Computed values

ωB97X-D3(BJ) predicts that gaseous CrF3⁺ (triplet, cation of: chromium trifluoride) has a net atomic charge of chromium in the Hirshfeld scheme of 1.29 e, a Hirshfeld charge on each F atom of -0.10 e, a Hirshfeld atomic spin population of chromium of 1.80 and a Hirshfeld spin density on each fluorine atom of 0.07.